DFT results

Compound; Space group; Case; Functional; Remark; Result; experimental value
Mo6C5; C2/m; C-site B (B_C) (site 2 of 3), on 1 of 15 sublattice sites; r2SCAN+SOC; doubtful: it includes the strain energy of another functional's geometry; substitutional energy -0.64 eV; -
wurtzite silicon carbide; -; C-site Sb (Sb_C), on 1 of 24 sublattice sites; PBEsol+D3(BJ); doubtful: it includes the strain energy of another functional's geometry; substitutional energy 7.08 eV; -
CaF2-type nickel disilicide (111) surface; -; 12.4 Å thick layer; PBEsol; -; electron work function 4.59 eV; NiSi2 (Fm-3m): work function 5.03 eV
AlGaAsSb; Pm; -; r2SCAN; -; bulk elastic modulus 62 GPa; -
germanium selenide; -; Se-site S (S_Se) in a sheet, on 1 of 18 sublattice sites; PBE; -; electron affinity χ 3.37 eV; -
CsBiF6; -; (11-20) film, about 8 Å thick, with Cl for the outermost F; HSE06@PBE; -; calculated Eg^dir 3.825 eV; -
Mo4S5Se3; P3m1; neutral Se monovacancy (V_Se) (site 2 of 3), 36-site supercell; GFN1-xTB (tight binding); doubtful: it relaxed to a cell whose proportions differ from the given one's by over 8%; calculated energy gap between occupied and unoccupied states 0.095 eV; -
InGaS2; P6_3mc; freestanding sheet, 4 ML; LDA; doubtful; electron affinity χ 5.87 eV; -
copper; Fm-3m; neutral H in an interstitial position (H_i), 27-atom cell, chemical potentials of the pure elements; AM05; doubtful: it includes the strain energy of another functional's geometry; E_f 0.38 eV; -
AuCdSb; F-43m; neutral Sb vacancy, 24-atom cell; LDA; -; D(E) averaged from about 0.4 eV below to about 0.4 eV above EF 0.339 states/eV per atom; -
Be2Zn4Te2SSe3; Cm; -; PET-OMat-S (machine-learned potential); -; atomic volume 22.8 A^3/atom; -
TiMo3N4; P-6m2; -; PBE; -; formation energy from the elements -0.70 eV atom⁻¹; -
GeSi5; C2/m; Si-site P (P_Si) (site 2 of 5), on 1 of 30 sublattice sites; PBEsol; doubtful; substitutional energy 0.05 eV; -
Sr2RuSnO6; I4/m; -; r2SCAN; -; largest atomic spin magnetic moment 1.512 Bohr magnetons; -
Sc2AlGa3N6; C2/m; -; SevenNet-l3i5 (machine-learned potential); -; "shear modulus (VRH average) 91.07 GPa; VRH-averaged elastic modulus E 236.8 GPa; highest zone-center phonon frequency of the computed cell 665.8 cm-1; VRH Poisson's ratio 0.300; aggregate compressional wave velocity VP 7.572 km s⁻¹; polycrystalline transverse sound velocity 4.047 km s⁻¹"; -
aluminum sulfide; R-3c; neutral H in an interstitial position (H_i), S-rich case, periodic cell with 40 atoms; PBE+D3(BJ); doubtful: it includes the strain energy of another functional's geometry; E_f 2.10 eV; -